| Compound | Symmetry | Case | Theory | Remark | Result | observed |
|---|---|---|---|---|---|---|
| Hf3TiC4 (110) | P4/mmm, No. 123 | 11.4 Å thick film | GGA-PBEsol | - | surface energy 1.9 J/m² | - |
| fluorite-type PtAl2 | Fm-3m | Ge substituting for Al, 1 in 16 | GGA-PBE | - | density of states within about 0.4 eV of the Fermi level 0.379 states/eV per atom | - |
| As2SSe2 | Cm, No. 8 | 2D sheet, layer number N = 1 | r2SCAN+D3(BJ) | - | calculated band gap 1.2 eV | bulk As2SSe2 (amorphous): optical gap = 1.62 eV (298 K, photon energy where absorption coefficient is about 8 cm-1, optical transmission) |
| Ge5Si | Imm2, No. 44 | - | PW91 | doubtful: it includes the strain energy of another functional's geometry | energy of formation 0.0 eV per atom | - |
| HfZr2TiN4 | R3m, No. 160 | - | LAK | - | density of states within about 0.4 eV of the Fermi level 0.350 states/eV per atom | - |
| Zn4S3Se (010) | Cm, No. 8 | 7.7 Å thick film | LDA | - | ionization potential 6.1 eV | - |
| SnGe3 | P-4m2, No. 115 | - | GGA-PBEsol | doubtful: it includes the strain energy of another functional's geometry | energy of mixing from Ge and Sn in the Fd-3m structure 42.84 meV/atom | - |
| AgBiSCl2 | Cmcm | (100) surface, 8.0 Å film | GGA-PBEsol | - | surface energy 0.3 J/m² | - |
| Fe3Ni2 (0001) | R-3m, No. 166 | 8.1 Å thick film | WC | - | net moment 2.0 μB per atom | - |
| WMoSe3Te | C2/m, No. 12 | - | vdW-DF2 | - | mean electron mass 0.62 electron masses | - |
| InGaCuO4 | R3m | - | GGA-PBEsol | doubtful | density of states within about 0.4 eV of the Fermi level 0.279 states/eV per atom; spin polarisation near the Fermi level -59.66 % | - |
| L10 NiFe (101) | - | 8.2 Å thick film | GGA-PBE | - | surface energy 2.1 J/m² | - |